Calculated properties

Compound	Symmetry	Case	Method	Remark	Result
orthorhombic Ca2CoCu2O5 (calcium cobalt copper oxide)	Cmmm	-	MACE-MPA-0 (machine-learned potential)	doubtful: the cell and its end members may not have kept one structure	excess enthalpy over a mechanical mixture of Cmmm Ca2Cu3O5 and Cmmm Ca2Co3O5 2.675 meV atom⁻¹
Mg3Au2Zn4	C2/m	Hg substituting for Zn (next to 2 Au, 6 Mg and 2 Zn), 1 in 16	HSE06	doubtful: it includes the strain energy of another functional's geometry	substitution energy E_sub -0.04 eV
VSiSb	P4/nmm	(100) surface, 7.0 Å film	PBEsol	-	surface energy 1.79 J/m^2
Ta5W4Mo	P4/mmm	-	PET-OMAD-S (machine-learned potential)	-	cell volume per atom 16.5 A^3/atom
orthorhombic Mg2SSe	Pmmn	(100) surface plane, 7.5 Å thick film	HSE06@PBE	-	computed Eg^dir 2.530 eV
orthorhombic Sr2Pd3ZnSi4 (strontium palladium zinc silicide)	C222	-	HISS	-	DOS within ~0.4 eV of EF 0.314 states/eV per atom
orthorhombic LiCuZnHfS4	P222	-	vdW-DF3-opt2	-	ΔEf -1.11 eV atom⁻¹
tetragonal La-Sc-Pd compound LaScPd6	P4/mmm	In substituting for Pd (In_Pd) (next to 8 Pd and 4 Sc), 1 out of 24	r2SCAN+SOC	-	DOS within ~0.4 eV of EF 0.210 states/eV per atom